Q: What does HSE06 give for the (100) surface of LiSr2RuO6 (lithium strontium ruthenium oxide) (I4/m, no. 87) (5.4 Å film)?
A: The ionization energy is 6.59 eV.

Task: estimate the SevenNet-0 (machine-learned potential) result for Rb2CaZn2SeS3 (Cm).
Answer: ΔHf -1.25 eV per atom

Task: estimate the PBEsol result for YMnSiN(100) (P4/nmm, no. 129) (3.6 Å film).
Answer: workfunction 3.82 eV

Task: estimate the r2SCAN result for neutral In on the Te site (site 3 of 5) in a sheet of InSb5Se4Te5 (30-atom cell, from the pure elements).
Answer: defect formation energy 1.49 eV

Task: estimate the BEEF-vdW result for Fe5Co2Ni5 intermetallic (C2/m, no. 12).
Answer: density of electronic states g(E) within roughly 0.4 eV on either side of the Fermi level 0.905 states/eV per atom, spin polarization ratio near the Fermi energy -56.01 % and max. atomic spin moment ms 2.654 μB

Task: estimate the r2SCAN result for TaNb4Si3 (tantalum niobium silicide) (I4/mcm, no. 140).
Answer: unit-cell parameter a 10.02 Å, c-axis length 5.092 Å, density 8.272 g cm⁻³, ⟨dNN⟩ 2.626 Å and shortest interatomic distance 2.546 Å

Task: estimate the PET-OMAD-S (machine-learned potential) result for Sc3AsSe2 (C2/m, no. 12).
Answer: volume per atom 19.7 Å3/atom

Task: estimate the PET-MAD-S 1.6 (machine-learned potential) result for S at the Sb position (site 4 of 4) in HgGa4Sb4Se (Cm, no. 8) (1 in 12).
Answer: ΔE_sub 0.02 eV

Task: estimate the PBEsol result for FeCoPt4Ni4 intermetallic (P4mm, no. 99).
Answer: polycrystalline shear wave velocity 2.651 km s⁻¹ and θD from elastic constants 380.4 K

Q: What does r2SCAN give for Sc2FeRuCo4C2 (I4/mmm)?
A: The ΔHf is -0.23 eV per atom.

Q: What does r2SCAN+rVV10 give for Ag substituting for Ni in NiTa2O6 (P42/mnm) (1 in 4) (remark: doubtful: the moment doesn't fit the electron count, so bands are partly filled on this k-mesh)?
A: The net spin magnetization integrated over the cell is 6.333 μB and the max. atomic spin moment ms is 1.695 μB.

Task: estimate the PBEsol result for RbScO2 (I-42d).
Answer: directionally averaged hole effective mass (harmonic mean) 1.911 m_0, Voigt–Reuss–Hill shear modulus 18.44 GPa, VRH Young's modulus 49.18 GPa, C11 99.57 GPa and C12 33.24 GPa

Q: What does r2SCAN give for a sheet of MoVTe4 (Cm) (1 layer) (remark: doubtful: it includes the strain energy of another functional's geometry)?
A: The ΔHf is -0.29 eV per atom.

Q: What does PET-OMAD-S (machine-learned potential) give for the (100) surface of HfPd2Cu intermetallic (Pmmn, no. 59) (6.8 Å film)?
A: The γ_surf is 1.69 J/m².

Task: estimate the PBEsol result for Cu4NiAgAl6 intermetallic (I4/mmm, no. 139).
Answer: volume per atom 13.2 Å3/atom

Q: What does PBEsol give for As at the O position in 2H-YCuO2 (1 in 16) (remark: doubtful: the cell isn't fully relaxed)?
A: The theoretical widest gap in the density of states around EF is 1.438 eV and the theoretical E_LUMO − E_HOMO is 0.000 eV.
In experiments on undoped YCuO2 (phase not stated), the optical gap is 3.5 eV.

Q: What does HISS give for the (100) surface of La4Pd2Ag5 intermetallic (P2/m, no. 10) (14.8 Å film)?
A: The workfunction is 3.49 eV.

Q: What does r2SCAN+rVV10 give for the (100) surface of YCo2BGe (I4mm) (5.6 Å film)?
A: The γ_surf is 2.46 J/m².

Task: estimate the HSE06 result for a (11-20)-oriented film of CdInSbSe (about 9 Å thick (on the ordered crystal's own axes), with P for the outermost Sb).
Answer: theoretical VBM–CBM gap 1.74 eV

Task: estimate the LDA+U result for the (11-20) surface of CuAlF6 (copper aluminum fluoride) (R-3, no. 148) (9.7 Å film).
Answer: theoretical VBM–CBM gap 0.37 eV

Q: What does MS-PBEl give for Cl at the S position in FeRh2S4 (iron rhodium sulfide) (I41/amd, no. 141) (1 in 16)?
A: The density of electronic states g(E) within roughly 0.4 eV on either side of the Fermi level is 0.515 states/eV per atom, the spin polarization ratio near the Fermi energy is -1.77 %, the net spin magnetization integrated over the cell is 7.657 μB and the max. atomic spin moment ms is 2.109 μB.

Q: What does MACE-MPA-0 (machine-learned potential) give for RuNi4Al5 intermetallic (P4/mmm, no. 123)?
A: The bulk modulus B is 173 GPa.

Q: What does PBEsol give for Hf at the Ta position (next to 8 Ta) in Ta7Mo intermetallic (C2/m, no. 12) (1 in 28)?
A: The ΔE_sub is 0.42 eV.

Q: What does PBEsol give for a neutral W monovacancy in Mg2CoWO6 (magnesium cobalt tungsten oxide) (R3, no. 146) (40-atom cell, from the pure elements)?
A: The defect formation energy is 7.09 eV.

Task: estimate the PBEsol result for NaAlPo2 (I4/mcm, no. 140) (remark: doubtful).
Answer: mean electronic dielectric constant ε∞ 10.88 and directionally averaged long-wavelength refractive index 3.299

Q: What does r2SCAN give for Ni2CuIn (I-4m2)?
A: The unit-cell parameter a is 3.760 Å and the c-axis length is 7.324 Å.

Task: estimate the PBEsol result for NiSbAs(010) (Pmn21, no. 31) (9.8 Å film) (remark: doubtful).
Answer: workfunction 4.50 eV

Task: estimate the rVV10 result for an ultrathin sheet of FeNb2S6 (iron niobium sulfide) (C2/m, no. 12) (2 layers).
Answer: energy of cleavage 0.46 J/m²

Task: estimate the r2SCAN result for YLuSc2InN5 (C2, no. 5) (remark: doubtful).
Answer: conduction-band effective mass 0.41 m_0

Q: What does HSE03 give for the (110) surface of Ni2CuAl3 (P4/mmm) (8.2 Å film) (remark: doubtful)?
A: The density of electronic states g(E) within roughly 0.2 eV on either side of the Fermi level is 0.306 states/eV per atom.

Task: estimate the PBEsol result for Te at the Zr position in tetragonal zirconia (1 in 8).
Answer: unit-cell parameter a 3.611 Å, c-axis length 5.214 Å, average distance from the dopant site to its 4 nearest neighbors 2.090 Å and ΔV_atom/V_atom 2.197 %

Task: estimate the r2SCAN+SOC result for VTa4NbC6 (vanadium tantalum niobium carbide) (P3m1, no. 156).
Answer: density of electronic states g(E) within roughly 0.4 eV on either side of the Fermi level 0.346 states/eV per atom